Calculated properties

Q: What does r2SCAN+rVV10 give for α-As2Se3?
A: The highest phonon frequency ω_max is 282 cm-1, the average phonon frequency ⟨ω⟩ is 146 cm-1, the Debye temperature from the mean phonon frequency is 280 K, the maximum phonon gap width Δω_max is 46 cm-1, the zero-point energy is 27.2 meV atom⁻¹ and the mass-specific isochoric heat capacity at 298 K is 0.306 J g⁻¹ K⁻¹.
In experiments on As2Se3 (amorphous), the Debye temperature is 144 K (low-temperature limit).

Q: What does r2SCAN give for Ruddlesden–Popper Sr3Ti2O7 (I4/mmm)?
A: The highest phonon frequency ω_max is 824 cm-1, the highest longitudinal-optic mode frequency at the Brillouin zone centre is 743 cm-1, the average phonon frequency ⟨ω⟩ is 308 cm-1, the Debye temperature from the mean phonon frequency is 591 K, the maximum phonon gap width Δω_max is 33 cm-1 and the zero-point energy is 57.3 meV atom⁻¹.

Q: What does r2SCAN+rVV10 give for GeP (R3m) (remark: may be too low, without LO-TO splitting)?
A: The highest phonon frequency ω_max is 397 cm-1.

Q: What does r2SCAN give for Cu2Nb8O21 (C2/m)?
A: The highest phonon frequency ω_max is 978 cm-1, the highest longitudinal-optic mode frequency at the Brillouin zone centre is 978 cm-1, the average phonon frequency ⟨ω⟩ is 379 cm-1, the Debye temperature from the mean phonon frequency is 726 K, the maximum phonon gap width Δω_max is 17 cm-1 and the zero-point energy is 70.4 meV atom⁻¹.